Computed values

| Formula | Case | Functional | Remark | Energy with respect to surface-adsorbed F [eV] |
|---|---|---|---|---|
| subsurface interstitial F under the N-terminated ε-TaN(10-11) surface | the most weakly bound atom of an adsorbed layer of 9.5 F atoms/nm² (8 per cell), with the others left on the surface, most stable site 2.15 to 4.3 Å deep | r2SCAN+rVV10 on rescaled rev-vdW-DF2 geometries | the same calculation in rev-vdW-DF2 missed its lab check on pure metals | 2.64 |